First-principles data

With DFT-r2SCAN, we obtain for rhombohedral BaCa6O17P4 (space group R-3m) a strongest Raman line of 978 cm-1, a strongest Raman line percent of area of 26, a strongest Raman line efficiency of 31 ×10⁻⁹ per cm per sr, a total Raman efficiency of 120 ×10⁻⁹ per cm per sr and a mean electronic permittivity of 2.90.
Calculations on HfGeS (space group P4/nmm) with DFT-r2SCAN yield a mean phonon frequency (Hf) of 124 cm-1, a mean phonon frequency (Ge) of 194 cm-1 and a mean phonon frequency (S) of 269 cm-1.
With r2SCAN + spin-orbit coupling, we obtain for free holes in orthorhombic InCa3As2N (space group Immm) (remark: The undoped crystal's own electrons and holes change the coefficient by 10 μV/K or more up to 10¹⁹ per cm³ at 300 K, up to 10²⁰ at 600 K and up to 10²⁰ at 900 K, and the second set's often at heavier doping and lower temperature too. Those values, of which some even have their sign reversed, hang on the gap, and on giving electrons and holes the same relaxation time. r2SCAN usually makes a gap too narrow. HSE06 gives these bands a gap of 0.02 eV) a highest power factor over relaxation time (300 K) of 6.0 ×10¹⁰ W/(m K² s), a highest power factor over relaxation time (600 K) of 20 ×10¹⁰ W/(m K² s) and a highest power factor over relaxation time (900 K) of 35 ×10¹⁰ W/(m K² s).
With r2SCAN + spin-orbit coupling, we obtain for electron carriers in rhombohedral magnesium hexafluorogermanate (MgGeF6) (space group R-3) a highest power factor over relaxation time (300 K) of 3.3 ×10¹⁰ W/(m K² s), a highest power factor over relaxation time (600 K) of 9.2 ×10¹⁰ W/(m K² s) and a highest power factor over relaxation time (900 K) of 16 ×10¹⁰ W/(m K² s).